* Pb2BeSnTe4 (space group P2/m): SevenNet-l3i5 (machine-learned potential) bulk modulus 37 GPa
* MgYAu2 (space group P4/mmm, no. 123): PET-OMAD-S (machine-learned potential) bulk modulus 82 GPa
* Ru4Ni5 (space group I4/mmm), on the lattice of Fe4Ni5: r2SCAN bulk modulus 361 GPa
* Te (space group Pm-3m): LDA bulk modulus 59 GPa; vs experiment: Te (P3121): bulk modulus = 23 GPa (298 K)
* Cd5MgS5Te (space group P3m1, no. 156): PBEsol bulk modulus 56 GPa
* ZrMnIrGe (space group F-43m, no. 216): PBEsol bulk modulus 218 GPa
* GaAlPSb (space group P3m1, no. 156): r2SCAN bulk modulus 65 GPa
* Nb3TaO8 (space group Pmmm, no. 47): MACE-MPA-0 (machine-learned potential) bulk modulus 228 GPa
* Ca3Cu3As2Sb (space group P-62m): MACE-MPA-0 (machine-learned potential) bulk modulus 62 GPa
* FeO4 (space group I-42m, no. 121): rev-vdW-DF2 bulk modulus 13 GPa
* Ni2AgSn (space group Ama2, no. 40): SevenNet-l3i5 (machine-learned potential) bulk modulus 121 GPa
* Li4FeP2 (space group Immm, no. 71): LDA bulk modulus 18 GPa